Relaxed structures from a DFT study of these cases:
- bis(ethylcyclopentadienyl)ruthenium adsorbed on a full inhibitor layer of (dimethylamino)trimethylsilane (bound by SiMe3(NMe2) → SiC3H9* + C2H6N*; 0.7 per nm²) on dried amorphous SiO2, with strained, exposed Si and 1.4 free OH per nm²
- the reaction Ru(EtCp)2 → RuC14H17* + H* (Ru(EtCp)2 = bis(ethylcyclopentadienyl)ruthenium) at a full inhibitor layer of (dimethylamino)trimethylsilane (bound by SiMe3(NMe2) → SiC3H9* + C2H6N*; 0.7 per nm²) on dried amorphous SiO2, with strained, exposed Si and 1.4 free OH per nm²
- the reaction [C2H6N]* + Ru(EtCp)2 → EtCp* + [C2H6N]Ru(EtCp) (Ru(EtCp)2 = bis(ethylcyclopentadienyl)ruthenium) at a full inhibitor layer of (dimethylamino)trimethylsilane (bound by SiMe3(NMe2) → SiC3H9* + C2H6N*; 0.7 per nm²) on dried amorphous SiO2, with strained, exposed Si and 1.4 free OH per nm²

They can include metastable forms and reference structures, such as a clean host or a free molecule. Learned potentials proposed many of the starting structures, and made any amorphous part.

A slab (C19H41NO58RuSi30), relaxed in r2SCAN+rVV10 with the first 34 atoms held:
150
Lattice="12.0481 0 0 -0.1842 12.0409 0 0 0 30" pbc="T T F"
H 6.495 8.504 6
H 1.397 2.37 6.221
H 5.891 4.253 6.189
H 11.44 11.547 6.235
O 0.269 11.591 6.618
O 0.771 2.226 6.933
O 8.161 3.645 7.092
H 10.633 4.226 7.212
Si 6.606 3.958 7.436
Si 6.571 8.685 7.449
Si 0.771 0.764 7.654
O 7.192 10.182 7.744
H 2.94 4.14 7.884
Si 9.444 3.98 8.027
O 5.941 2.668 8.148
O 7.549 7.546 8.092
O 5.076 8.57 8.086
O 2.237 0.405 8.21
O 6.488 5.182 8.481
O 9.145 0.083 8.704
O 11.695 0.874 8.784
O 9.067 5.368 8.81
O 3.884 10.753 8.875
O 9.703 2.679 8.951
Si 7.654 6.183 8.968
Si 7.948 10.878 9.001
Si 3.326 0.06 9.346
Si 10.2 1.178 9.301
Si 4.285 9.267 9.312
O 8.806 9.659 9.647
O 2.968 8.441 9.835
O 6.863 11.426 10.101
O 5.329 9.28 10.562
O 2.308 11.819 10.685
Si 3.087 4.307 9.331
O 3.147 5.898 9.507
Si 5.374 2.485 9.631
O 4.472 1.152 9.662
O 4.433 3.725 10.018
O 1.867 3.607 10.126
O 6.694 2.555 10.543
O 7.33 6.404 10.542
Si 2.862 7.035 10.586
O 10.43 1.139 10.893
O 1.38 6.768 11.193
Si 9.081 9.453 11.257
O 11.786 3.364 11.467
Si 1.346 3.346 11.634
O 10.545 10.019 11.582
O 9.13 3.234 11.713
O 4.056 7.132 11.689
Si 7.098 11.574 11.72
Si 7.713 2.439 11.763
O 8.952 7.933 11.797
O 8.129 0.886 11.917
Si 10.545 2.426 11.874
Si 7.653 6.973 12.019
Si 4.996 8.443 11.97
Si 1.938 0.299 12.102
O 7.992 10.298 12.116
O 1.939 1.933 12.197
O 0.242 11.843 12.259
O 1.755 4.609 12.604
O 6.395 7.873 12.55
Si 1.138 6.127 12.666
Si 11.319 10.697 12.82
O 5.877 11.745 12.791
O 4.2 9.398 13.01
O 6.933 2.868 13.089
O 7.935 5.813 13.116
O 11.667 6.046 13.228
O 2.613 11.592 13.243
O 10.856 1.963 13.38
O 0.147 9.499 13.472
O 1.85 7.242 13.632
O 10.29 11.429 13.852
Si 3.378 10.389 14.009
Si 1.063 8.491 14.348
H 3.81 4.924 14.372
Si 5.865 11.868 14.449
Si 10.278 0.898 14.468
Si 7.47 2.407 14.549
O 8.754 1.429 14.681
Si 8.22 5.454 14.692
Si 11.327 6.215 14.835
H 8.833 8.669 14.873
O 2.298 9.466 14.862
O 4.451 11.196 14.935
O 6.257 1.372 15.003
H 1.653 3.425 15.024
O 9.731 5.991 14.996
O 7.057 10.961 15.016
O 7.953 3.879 15.124
C 3.738 4.233 15.199
O -0.05 7.685 15.274
C 2.593 3.455 15.554
O -0.074 5.053 15.739
O 7.181 6.231 15.665
H 7.192 7.19 15.671
H 11.869 11.112 15.749
H 9.878 9.716 15.805
C 8.98 9.1 15.868
N 11.064 0.913 15.959
C 4.779 3.922 16.125
H 5.75 4.389 16.15
H 0.843 5.104 16.082
H 5.647 8.512 16.098
H 1.073 0.414 16.179
C -0.113 12.03 16.331
Si 7.522 10.14 16.368
H 10.191 2.747 16.517
H 9.185 8.288 16.569
C 2.933 2.672 16.698
C 10.976 2.064 16.845
H 11.912 2.634 16.867
H 3.4 7.679 16.852
C 6.08 9.088 16.923
C 4.29 2.949 17.054
H 2.29 1.967 17.203
Ru 3.139 4.786 17.236
H 5.276 9.717 17.314
H 8.822 11.986 17.334
H 0.908 6.788 17.36
H 11.841 11.76 17.39
C 3.126 6.944 17.594
H 7.048 3.037 17.706
H 6.366 8.387 17.711
C 8.001 11.357 17.69
H 5.314 1.248 17.757
C 1.812 6.445 17.84
H 10.746 1.74 17.868
H 7.166 12.009 17.958
C 5.065 2.251 18.126
C 6.343 2.968 18.538
C 4.011 6.298 18.51
H 5.081 6.442 18.565
H 8.332 10.848 18.599
H 11.95 4.725 18.748
H 6.129 3.987 18.87
C 1.87 5.48 18.898
H 4.417 2.102 18.996
H 1.381 2.761 19.294
C 3.239 5.399 19.313
H 6.844 2.44 19.351
C 0.687 4.795 19.507
C 0.987 3.414 20.075
H 3.63 4.759 20.09
H 0.287 5.435 20.304
H 0.086 2.958 20.488
H 1.728 3.465 20.874

A slab (C19H41NO58RuSi30), relaxed in r2SCAN+rVV10 with the first 34 atoms held:
150
Lattice="12.0481 0 0 -0.1842 12.0409 0 0 0 30" pbc="T T F"
H 6.495 8.504 6
H 1.397 2.37 6.221
H 5.891 4.253 6.189
H 11.44 11.547 6.235
O 0.269 11.591 6.618
O 0.771 2.226 6.933
O 8.161 3.645 7.092
H 10.633 4.226 7.212
Si 6.606 3.958 7.436
Si 6.571 8.685 7.449
Si 0.771 0.764 7.654
O 7.192 10.182 7.744
H 2.94 4.14 7.884
Si 9.444 3.98 8.027
O 5.941 2.668 8.148
O 7.549 7.546 8.092
O 5.076 8.57 8.086
O 2.237 0.405 8.21
O 6.488 5.182 8.481
O 9.145 0.083 8.704
O 11.695 0.874 8.784
O 9.067 5.368 8.81
O 3.884 10.753 8.875
O 9.703 2.679 8.951
Si 7.654 6.183 8.968
Si 7.948 10.878 9.001
Si 3.326 0.06 9.346
Si 10.2 1.178 9.301
Si 4.285 9.267 9.312
O 8.806 9.659 9.647
O 2.968 8.441 9.835
O 6.863 11.426 10.101
O 5.329 9.28 10.562
O 2.308 11.819 10.685
Si 3.088 4.308 9.331
O 3.144 5.898 9.515
Si 5.373 2.485 9.629
O 4.471 1.152 9.663
O 4.433 3.725 10.018
O 1.868 3.603 10.122
O 6.693 2.55 10.54
O 7.335 6.401 10.544
Si 2.859 7.038 10.591
O 10.431 1.135 10.892
O 1.376 6.781 11.199
Si 9.079 9.456 11.259
O 11.786 3.36 11.458
Si 1.344 3.349 11.63
O 10.538 10.031 11.591
O 9.133 3.237 11.692
O 4.053 7.137 11.694
Si 7.098 11.576 11.72
Si 7.721 2.437 11.751
O 8.954 7.936 11.796
O 8.136 0.884 11.911
Si 10.544 2.427 11.866
Si 7.659 6.971 12.022
Si 4.999 8.444 11.972
Si 1.935 0.301 12.1
O 7.985 10.296 12.118
O 1.942 1.937 12.197
O 0.239 11.848 12.261
O 6.396 7.869 12.55
O 1.745 4.614 12.597
Si 1.13 6.132 12.668
Si 11.314 10.707 12.828
O 5.879 11.759 12.793
O 4.209 9.405 13.013
O 6.948 2.873 13.076
O 7.956 5.818 13.122
O 11.658 6.06 13.229
O 2.612 11.598 13.241
O 10.839 1.97 13.376
O 0.142 9.507 13.479
O 1.843 7.244 13.641
H 4.484 3.46 13.651
O 10.294 11.446 13.864
Si 3.376 10.393 14.008
H 3.904 5.024 14.208
Si 1.057 8.497 14.356
Si 10.258 0.916 14.473
Si 7.457 2.422 14.546
C 4.232 4.037 14.54
Si 5.857 11.883 14.451
O 8.728 1.428 14.68
Si 8.226 5.458 14.702
H 2.248 3.235 14.757
Si 11.342 6.219 14.843
H 8.841 8.685 14.912
O 2.297 9.472 14.859
O 4.441 11.214 14.933
O 6.229 1.398 14.996
O 9.754 5.951 15.02
O 7.045 10.983 15.033
O 7.916 3.891 15.136
H 5.137 4.179 15.138
O -0.05 7.692 15.286
C 3.159 3.336 15.36
H 3.482 2.319 15.606
H 0.147 11.444 15.566
O 0.017 5.064 15.707
O 7.201 6.274 15.656
H 7.264 7.232 15.669
H 9.839 9.778 15.846
C 8.962 9.13 15.906
H 1.103 0.926 16.039
N 11.023 0.959 15.976
H 5.607 8.509 16.015
H 0.868 5.224 16.134
C 0.234 0.275 16.213
H 3.535 6.154 16.266
Si 7.471 10.134 16.385
C 2.814 4.056 16.625
H 9.19 8.332 16.616
H 9.822 2.512 16.736
H 11.552 2.853 16.79
C 10.801 2.064 16.901
C 3.025 5.452 16.909
C 6.017 9.06 16.867
H 6.122 2.555 17.27
H 5.206 9.684 17.252
H 0.093 11.963 17.251
H 8.737 11.959 17.431
H 6.276 8.335 17.643
H 6.721 5.162 17.678
C 7.895 11.334 17.74
H 1.796 2.476 17.84
C 2.118 3.503 17.752
H 10.833 1.693 17.932
H 7.053 11.99 17.974
C 5.9 3.135 18.154
C 2.472 5.742 18.198
Ru 4.046 4.239 18.408
C 6.215 4.51 18.373
H 4.578 0.772 18.514
C 1.907 4.537 18.716
H 2.47 6.706 18.683
H 8.18 10.816 18.66
C 5.212 2.629 19.304
C 4.774 1.212 19.498
H 1.399 4.429 19.663
C 5.723 4.866 19.664
H 5.611 0.644 19.925
H 2.711 1.624 20.001
H 5.808 5.835 20.131
C 5.107 3.711 20.238
C 3.553 1.05 20.394
H 3.258 0.003 20.466
H 4.644 3.663 21.212
H 3.754 1.407 21.405

A slab (C19H41NO58RuSi30), relaxed in r2SCAN+rVV10 with the first 34 atoms held:
150
Lattice="12.0481 0 0 -0.1842 12.0409 0 0 0 30" pbc="T T F"
H 6.495 8.504 6
H 1.397 2.37 6.221
H 5.891 4.253 6.189
H 11.44 11.547 6.235
O 0.269 11.591 6.618
O 0.771 2.226 6.933
O 8.161 3.645 7.092
H 10.633 4.226 7.212
Si 6.606 3.958 7.436
Si 6.571 8.685 7.449
Si 0.771 0.764 7.654
O 7.192 10.182 7.744
H 2.94 4.14 7.884
Si 9.444 3.98 8.027
O 5.941 2.668 8.148
O 7.549 7.546 8.092
O 5.076 8.57 8.086
O 2.237 0.405 8.21
O 6.488 5.182 8.481
O 9.145 0.083 8.704
O 11.695 0.874 8.784
O 9.067 5.368 8.81
O 3.884 10.753 8.875
O 9.703 2.679 8.951
Si 7.654 6.183 8.968
Si 7.948 10.878 9.001
Si 3.326 0.06 9.346
Si 10.2 1.178 9.301
Si 4.285 9.267 9.312
O 8.806 9.659 9.647
O 2.968 8.441 9.835
O 6.863 11.426 10.101
O 5.329 9.28 10.562
O 2.308 11.819 10.685
Si 3.091 4.306 9.33
O 3.162 5.898 9.497
Si 5.375 2.483 9.63
O 4.473 1.15 9.662
O 4.434 3.722 10.018
O 1.869 3.612 10.128
O 6.697 2.55 10.536
O 7.336 6.4 10.545
Si 2.868 7.031 10.577
O 10.427 1.137 10.894
O 1.381 6.761 11.169
Si 9.079 9.457 11.259
O 11.785 3.361 11.46
Si 1.344 3.346 11.634
O 10.538 10.03 11.593
O 9.128 3.236 11.707
O 4.057 7.129 11.685
Si 7.094 11.575 11.721
Si 7.711 2.441 11.759
O 8.954 7.937 11.797
O 8.125 0.887 11.92
Si 10.542 2.428 11.87
Si 7.658 6.973 12.021
Si 4.997 8.439 11.968
Si 1.936 0.297 12.102
O 7.987 10.298 12.118
O 1.936 1.932 12.196
O 0.241 11.839 12.266
O 6.396 7.869 12.548
O 1.748 4.611 12.603
Si 1.129 6.129 12.642
Si 11.31 10.704 12.834
O 5.874 11.744 12.794
O 4.2 9.394 13.008
O 6.924 2.882 13.076
O 7.955 5.822 13.126
O 11.653 6.068 13.191
O 2.612 11.589 13.242
O 10.846 1.971 13.379
O 0.121 9.499 13.498
O 1.841 7.246 13.608
O 10.29 11.447 13.868
Si 3.374 10.382 14.007
Si 1.057 8.485 14.346
Si 10.257 0.919 14.472
Si 7.442 2.422 14.542
Si 5.852 11.874 14.451
O 8.729 1.446 14.667
H 3.249 5.021 14.664
Si 8.239 5.454 14.699
Si 11.36 6.185 14.811
H 8.83 8.663 14.857
O 2.292 9.46 14.855
O 4.443 11.192 14.935
O 6.228 1.387 14.989
O 9.772 5.93 15.009
O 7.045 10.98 15.037
O 7.907 3.892 15.131
O -0.032 7.653 15.281
H 1.732 2.91 15.404
C 3.484 4.309 15.44
O 0.024 4.996 15.629
O 7.247 6.284 15.677
H 7.369 7.235 15.733
H -0.061 11.266 15.728
C 2.684 3.19 15.835
C 8.969 9.105 15.849
H 9.843 9.755 15.771
N 11.015 0.963 15.977
H 0.902 5.06 16.048
H 5.627 8.469 16.059
C 4.668 4.31 16.238
H 5.456 5.046 16.191
C 0.051 0.091 16.385
H 1.019 0.61 16.373
Si 7.492 10.113 16.366
H 10.048 2.756 16.512
H 9.218 8.309 16.555
C 10.832 2.092 16.876
C 3.381 2.506 16.878
C 6.047 9.047 16.887
H 11.75 2.683 16.966
C 4.612 3.192 17.133
H 1.275 6.958 17.333
H 5.241 9.68 17.267
H 3.052 1.611 17.387
H 11.745 11.767 17.406
H 8.745 11.967 17.377
Ru 2.946 4.533 17.549
H 6.234 1.938 17.625
H 7.197 4.235 17.659
H 6.323 8.346 17.68
C 7.964 11.287 17.729
H 10.551 1.74 17.877
C 1.738 6.289 18.043
C 5.671 2.753 18.097
H 7.111 11.885 18.058
H 0.144 4.756 18.395
H 3.757 7.205 18.361
C 6.64 3.852 18.515
C 1.133 5.126 18.622
C 3.043 6.432 18.605
H 8.35 10.751 18.601
H 1.148 1.98 18.944
H 5.189 2.315 18.977
H 6.105 4.694 18.96
H 7.359 3.475 19.244
C 2.059 4.545 19.548
C 3.236 5.361 19.531
H 11.892 2.796 19.804
C 0.835 2.353 19.921
H 4.123 5.18 20.121
C 1.834 3.372 20.451
H 0.741 1.507 20.603
H 2.797 2.888 20.641
H 1.487 3.745 21.423

A slab (C5H23NO58Si30), relaxed in r2SCAN+rVV10 with the first 34 atoms held:
117
Lattice="12.0481 0 0 -0.1842 12.0409 0 0 0 27.5" pbc="T T F"
H 6.495 8.504 6
H 1.397 2.37 6.221
H 5.891 4.253 6.189
H 11.44 11.547 6.235
O 0.269 11.591 6.618
O 0.771 2.226 6.933
O 8.161 3.645 7.092
H 10.633 4.226 7.212
Si 6.606 3.958 7.436
Si 6.571 8.685 7.449
Si 0.771 0.764 7.654
O 7.192 10.182 7.743
H 2.94 4.14 7.884
Si 9.444 3.98 8.027
O 5.941 2.668 8.148
O 7.549 7.546 8.092
O 5.076 8.57 8.086
O 2.237 0.405 8.21
O 6.488 5.182 8.481
O 9.145 0.083 8.704
O 11.695 0.874 8.784
O 9.067 5.368 8.81
O 3.884 10.753 8.875
O 9.703 2.679 8.951
Si 7.654 6.183 8.968
Si 7.948 10.878 9
Si 3.326 0.06 9.347
Si 10.2 1.178 9.301
Si 4.285 9.267 9.312
O 8.806 9.659 9.647
O 2.968 8.441 9.835
O 6.863 11.426 10.101
O 5.329 9.28 10.562
O 2.308 11.819 10.685
Si 3.088 4.308 9.332
O 3.15 5.899 9.505
Si 5.375 2.484 9.63
O 4.472 1.151 9.662
O 4.434 3.725 10.016
O 1.869 3.614 10.135
O 6.696 2.554 10.539
O 7.34 6.398 10.546
Si 2.866 7.035 10.586
O 10.432 1.139 10.893
O 1.385 6.769 11.198
Si 9.079 9.456 11.257
O 11.789 3.363 11.473
Si 1.349 3.348 11.643
O 10.54 10.032 11.58
O 9.132 3.236 11.707
O 4.059 7.133 11.688
Si 7.097 11.576 11.72
Si 7.716 2.44 11.758
O 8.957 7.936 11.797
O 8.132 0.886 11.911
Si 10.546 2.427 11.873
Si 7.662 6.971 12.024
Si 5.001 8.441 11.969
Si 1.938 0.3 12.1
O 7.988 10.298 12.117
O 1.945 1.934 12.199
O 0.241 11.848 12.259
O 6.4 7.869 12.548
O 1.757 4.608 12.618
Si 1.14 6.124 12.667
Si 11.315 10.705 12.819
O 5.877 11.754 12.791
O 4.205 9.397 13.01
O 6.933 2.873 13.08
O 7.962 5.826 13.134
O 11.662 6.055 13.222
O 2.614 11.594 13.24
O 10.845 1.963 13.381
O 0.141 9.5 13.464
O 1.843 7.239 13.642
O 10.293 11.434 13.858
Si 3.379 10.389 14.005
Si 1.057 8.499 14.345
Si 5.858 11.879 14.45
Si 10.262 0.903 14.471
Si 7.456 2.413 14.545
O 8.733 1.427 14.668
Si 8.223 5.448 14.712
Si 11.338 6.221 14.829
H 8.82 8.664 14.842
O 2.292 9.472 14.853
O 4.447 11.2 14.93
O 6.231 1.391 14.997
O 9.763 5.923 15.029
O 7.053 10.983 15.024
O 7.92 3.879 15.134
O -0.055 7.693 15.274
O 0.04 5.083 15.716
O 7.205 6.25 15.678
H 7.226 7.209 15.67
H -0.037 11.254 15.69
C 8.963 9.094 15.839
H 9.847 9.73 15.775
N 11.023 0.933 15.974
H 0.937 5.268 15.999
H 5.607 8.508 16.016
C 0.091 0.084 16.341
H 1.05 0.617 16.286
Si 7.493 10.112 16.355
H 9.187 8.285 16.538
H 10.031 2.699 16.551
C 10.854 2.062 16.876
H 11.756 2.683 16.914
C 6.038 9.054 16.86
H 5.241 9.686 17.259
H 11.833 11.764 17.37
H 8.796 11.916 17.392
H 6.305 8.326 17.631
C 7.963 11.287 17.718
H 10.634 1.709 17.891
H 7.129 11.94 17.988
H 8.273 10.751 18.618

A slab (C5H23NO58Si30), relaxed in r2SCAN+rVV10 with the first 34 atoms held:
117
Lattice="12.0481 0 0 -0.1842 12.0409 0 0 0 27.5" pbc="T T F"
H 6.495 8.504 6
H 1.397 2.37 6.221
H 5.891 4.253 6.189
H 11.44 11.547 6.235
O 0.269 11.591 6.618
O 0.771 2.226 6.933
O 8.161 3.645 7.092
H 10.633 4.226 7.212
Si 6.606 3.958 7.436
Si 6.571 8.685 7.449
Si 0.771 0.764 7.654
O 7.192 10.182 7.743
H 2.94 4.14 7.884
Si 9.444 3.98 8.027
O 5.941 2.668 8.148
O 7.549 7.546 8.092
O 5.076 8.57 8.086
O 2.237 0.405 8.21
O 6.488 5.182 8.481
O 9.145 0.083 8.704
O 11.695 0.874 8.784
O 9.067 5.368 8.81
O 3.884 10.753 8.875
O 9.703 2.679 8.951
Si 7.654 6.183 8.968
Si 7.948 10.878 9
Si 3.326 0.06 9.347
Si 10.2 1.178 9.301
Si 4.285 9.267 9.312
O 8.806 9.659 9.647
O 2.968 8.441 9.835
O 6.863 11.426 10.101
O 5.329 9.28 10.562
O 2.308 11.819 10.685
Si 3.088 4.309 9.331
O 3.153 5.9 9.503
Si 5.374 2.484 9.63
O 4.472 1.151 9.663
O 4.432 3.724 10.016
O 1.867 3.618 10.134
O 6.694 2.553 10.539
O 7.341 6.398 10.547
Si 2.867 7.034 10.585
O 10.432 1.14 10.893
O 1.385 6.767 11.195
Si 9.079 9.457 11.257
O 11.788 3.365 11.472
Si 1.348 3.35 11.642
O 10.539 10.035 11.581
O 9.13 3.238 11.703
O 4.059 7.132 11.688
Si 7.097 11.576 11.72
Si 7.715 2.44 11.757
O 8.958 7.937 11.798
O 8.132 0.887 11.913
Si 10.544 2.429 11.871
Si 7.663 6.972 12.025
Si 5.001 8.441 11.969
Si 1.938 0.302 12.1
O 7.987 10.298 12.117
O 1.945 1.935 12.197
O 0.242 11.85 12.261
O 6.4 7.87 12.548
O 1.756 4.609 12.619
Si 1.139 6.126 12.665
Si 11.313 10.709 12.82
O 5.878 11.753 12.792
O 4.203 9.397 13.008
O 6.935 2.874 13.08
O 7.963 5.827 13.136
O 11.661 6.056 13.219
O 2.617 11.596 13.239
O 10.84 1.968 13.38
O 0.136 9.504 13.468
O 1.842 7.242 13.639
O 10.291 11.442 13.857
Si 3.379 10.389 14.003
Si 1.055 8.501 14.343
Si 10.258 0.91 14.472
Si 7.453 2.414 14.547
Si 5.858 11.879 14.45
O 8.73 1.427 14.676
Si 8.225 5.449 14.714
Si 11.34 6.22 14.827
H 8.823 8.669 14.849
O 2.29 9.473 14.851
O 4.447 11.198 14.931
O 6.227 1.392 14.996
O 9.765 5.92 15.031
O 7.053 10.985 15.028
O 7.916 3.881 15.136
O -0.053 7.691 15.274
H 0.099 11.38 15.587
O 0.046 5.08 15.708
O 7.211 6.255 15.682
H 7.257 7.214 15.69
C 8.967 9.103 15.843
H 9.848 9.745 15.773
N 11.023 0.942 15.975
H 0.949 5.259 15.976
H 5.62 8.498 16.02
H 1.078 0.793 16.213
C 0.171 0.177 16.275
Si 7.494 10.116 16.36
H 9.201 8.299 16.544
H 9.918 2.602 16.651
C 10.82 2.043 16.904
H 11.66 2.745 16.888
C 6.041 9.055 16.863
H 5.238 9.686 17.249
H -0.069 11.808 17.29
H 8.793 11.919 17.406
H 6.305 8.336 17.642
C 7.957 11.29 17.725
H 10.708 1.659 17.925
H 7.122 11.943 17.992
H 8.262 10.752 18.626

A slab (C19H41NO58RuSi30), relaxed in r2SCAN+rVV10 with the first 34 atoms held:
150
Lattice="12.0481 0 0 -0.1842 12.0409 0 0 0 30" pbc="T T F"
H 6.495 8.504 6
H 1.397 2.37 6.221
H 5.891 4.253 6.189
H 11.44 11.547 6.236
O 0.269 11.591 6.618
O 0.771 2.226 6.933
O 8.161 3.645 7.092
H 10.633 4.226 7.212
Si 6.606 3.958 7.436
Si 6.571 8.685 7.449
Si 0.771 0.764 7.654
O 7.192 10.182 7.744
H 2.94 4.14 7.884
Si 9.444 3.98 8.027
O 5.941 2.668 8.148
O 7.549 7.546 8.092
O 5.076 8.57 8.086
O 2.237 0.405 8.21
O 6.488 5.182 8.481
O 9.145 0.083 8.704
O 11.695 0.874 8.784
O 9.067 5.368 8.81
O 3.884 10.753 8.875
O 9.703 2.679 8.951
Si 7.654 6.183 8.968
Si 7.948 10.878 9.001
Si 3.326 0.06 9.346
Si 10.2 1.178 9.301
Si 4.285 9.267 9.312
O 8.806 9.659 9.647
O 2.968 8.441 9.835
O 6.863 11.426 10.101
O 5.329 9.28 10.562
O 2.308 11.819 10.685
Si 3.099 4.303 9.334
Si 5.372 2.479 9.623
O 3.127 5.885 9.582
O 4.467 1.152 9.661
O 4.451 3.73 10.019
O 1.887 3.54 10.076
O 6.714 2.508 10.492
O 7.306 6.413 10.538
Si 2.838 7.057 10.624
O 10.432 1.124 10.897
O 1.341 6.852 11.206
O 11.758 3.36 11.325
Si 9.106 9.448 11.275
Si 1.305 3.333 11.568
Si 7.708 2.445 11.728
O 9.107 3.257 11.656
O 10.558 9.985 11.737
Si 7.128 11.581 11.712
Si 10.528 2.461 11.821
O 3.998 7.185 11.759
O 8.926 7.923 11.801
O 8.141 0.901 11.927
Si 7.6 6.996 12.017
Si 4.973 8.485 11.975
Si 1.967 0.287 12.125
O 8.015 10.308 12.112
O 1.805 1.909 12.169
O 1.723 4.621 12.504
O 6.371 7.925 12.547
O 0.404 11.596 12.517
Si 0.936 6.069 12.564
O 11.425 5.683 12.81
O 5.927 11.74 12.8
O 6.866 2.924 12.996
O 4.21 9.487 12.978
Si 11.24 10.673 13.047
O 7.764 5.841 13.142
O 2.907 11.855 13.177
O 10.844 2.06 13.342
O 1.25 7.161 13.744
O 10.194 11.608 13.881
O 11.788 9.481 14.018
Si 3.511 10.576 13.954
Si 11.02 5.605 14.397
Si 5.958 11.898 14.445
Si 10.152 1.09 14.454
Si 7.251 2.5 14.507
O 8.647 1.693 14.615
O 9.643 4.817 14.588
Si 8.092 5.278 14.642
Si 0.248 8.093 14.69
O 2.351 9.847 14.798
O 10.927 7.166 14.869
O 6.132 1.413 14.96
O 7.222 11.119 15.049
O 4.605 11.194 14.981
O 7.287 3.966 15.21
O 0.069 4.77 15.265
H 9.372 9.049 15.402
H 0.835 5.237 15.609
H 6.214 8.323 15.554
H 0.067 11.745 15.643
H 8.37 7.208 15.706
H 3.172 7.533 15.72
O 7.842 6.406 15.773
H 2.402 9.79 15.77
N 10.827 1.171 15.998
H 0.887 1.271 16.193
C 0.054 0.558 16.294
C 9.194 9.567 16.349
H 3.955 4.809 16.374
C 1.046 7.905 16.354
Si 7.469 10.249 16.438
H 9.934 10.369 16.405
C 2.414 7.444 16.485
C 6.225 8.864 16.504
H 9.535 2.673 16.708
H 5.209 9.211 16.69
C 10.498 2.224 16.946
H 11.251 3.021 16.942
H 9.387 8.867 17.167
H 2 11.689 17.161
H 0.051 0.192 17.325
H 6.485 8.137 17.278
C 3.923 4.69 17.459
C 0.388 7.513 17.573
H 3.065 4.061 17.704
C 2.587 6.782 17.736
H 8.286 0.137 17.823
H 4.831 4.165 17.76
H 11.393 7.677 17.797
H 4.372 10.636 17.75
H 4.699 6.653 17.892
C 7.318 11.417 17.884
H 6.355 11.936 17.896
H 10.442 1.805 17.959
C 2.204 11.064 18.014
Ru 2.01 8.876 18.077
C 3.823 6.053 18.152
C 3.473 10.499 18.328
C 1.325 6.836 18.41
H 7.428 10.896 18.838
C 1.289 10.691 19.046
H 0.246 10.961 19.111
H 3.832 5.922 19.236
H 1.12 6.432 19.391
H 5.11 8.57 19.525
C 3.364 9.769 19.552
C 2.005 9.896 19.992
C 4.488 9.084 20.264
H 5.129 9.851 20.717
H 3.335 7.376 20.929
H 1.588 9.457 20.885
C 4.031 8.109 21.341
H 4.88 7.573 21.766
H 3.526 8.629 22.157
